First-principles data

EuInN (europium indium nitride) (Cmcm); r²SCAN; formation energy: -0.76 eV atom⁻¹
Ba3NbO6 (barium niobium oxide) (P1); r²SCAN; density: 5.70 g/cc; energy relative to competing phases: 93 meV per atom; crystal binding energy relative to isolated atoms: 5.82 eV atom⁻¹
Th-Ni-Ru compound Th2NiRu (P2_1/m), (1 1 -2) surface, no spin; r²SCAN; work function φ: 3.34 eV
V-Cu-Al compound VCuAl2 (P4/mmm), (1 1 1) surface; r²SCAN; E_surf: 1.73 J/m^2